First-principles data

r2SCAN gives ZrTaPd10 (C2/m) a density of states N(E) averaged over approximately EF ± 0.4 eV of 0.458 states/eV per atom. r2SCAN predicts that Sr8RuIr3 (Pm-3m) (+1% [111] uniaxial strain) has a density of states N(E) averaged over approximately EF ± 0.4 eV of 0.726 states/eV per atom, an E_strain of 0.182 meV/atom and a uniaxial stress (tension positive) of 0.197 GPa. PBEsol predicts that Co2NiSi3P6 (C2) (at p = 8 GPa) has a density of states N(E) averaged over approximately EF ± 0.4 eV of 0.446 states/eV per atom. PBEsol gives Ta5Co (P4/mmm) a density of states N(E) averaged over approximately EF ± 0.4 eV of 1.008 states/eV per atom and a max. Γ phonon freq. (computed cell) of 205.1 1/cm. r2SCAN gives SrEuAu2P2 (Imm2) (lattice fixed to that of SrCaAu2P2) a density of states N(E) averaged over approximately EF ± 0.4 eV of 1.044 states/eV per atom, a spin polarization around the Fermi energy of 91.24 % and a maximum local spin moment of 6.517 μ_B. HSE06 predicts that CoPt3Si8 (Cmmm) has a density of states N(E) averaged over approximately EF ± 0.4 eV of 0.123 states/eV per atom, a GH of 39.66 GPa, a polycrystalline Young's modulus (Hill) of 110.7 GPa, a νH of 0.396, a polycrystalline longitudinal elastic wave velocity vl of 5.346 km s⁻¹ and a polycrystalline transverse sound velocity of 2.217 km s⁻¹. HSE06 predicts that SrSnP (P21/m) (remark: doubtful) has a density of states N(E) averaged over approximately EF ± 0.4 eV of 0.289 states/eV per atom. r2SCAN gives Y2HfZn3 (C2/m) a density of states N(E) averaged over approximately EF ± 0.4 eV of 0.794 states/eV per atom and a max. Γ phonon freq. (computed cell) of 191.2 1/cm. WC predicts that ZrMo2N3 (P-6m2) has a density of states N(E) averaged over approximately EF ± 0.4 eV of 0.521 states/eV per atom. r2SCAN+rVV10 gives Ti2Cr2CN (Imma) a density of states N(E) averaged over approximately EF ± 0.4 eV of 0.453 states/eV per atom and a formation energy referenced to the P4/nmm phases of TiCrN and TiCrC of -6.663 meV/atom. HISS gives WAu5 (P2/m) (remark: doubtful: the cells may be in different spin or electronic states, so their differences needn't come from the stated change) a density of states N(E) averaged over approximately EF ± 0.4 eV of 0.444 states/eV per atom. PBEsol gives Ba2CrNbS6 (Fm-3m) (remark: not the ground state) a density of states N(E) averaged over approximately EF ± 0.4 eV of 0.414 states/eV per atom, a spin polarization around the Fermi energy of 32.97 %, a GH of 38.44 GPa, a polycrystalline Young's modulus (Hill) of 99.43 GPa, a single-crystal elastic constant C11 of 131.8 GPa and a single-crystal elastic constant C12 of 54.27 GPa. r2SCAN gives Sc4TiVCo6 (C2/m) (remark: doubtful) a density of states N(E) averaged over approximately EF ± 0.4 eV of 0.427 states/eV per atom, a spin polarization around the Fermi energy of 48.43 % and a maximum local spin moment of 1.316 μ_B. optB88-vdW predicts that YbLu3Co8 (P-4m2) (remark: 4f moments left out) has a density of states N(E) averaged over approximately EF ± 0.4 eV of 1.271 states/eV per atom, a spin polarization around the Fermi energy of -36.62 % and a maximum local spin moment of 0.881 μ_B. AM05 gives Y2AlSi2 (C2/m) a density of states N(E) averaged over approximately EF ± 0.4 eV of 0.465 states/eV per atom. WC gives Ti3Zn2Cd (Cmmm) a density of states N(E) averaged over approximately EF ± 0.4 eV of 0.983 states/eV per atom, a spin polarization around the Fermi energy of -9.29 % and a maximum local spin moment of 0.451 μ_B.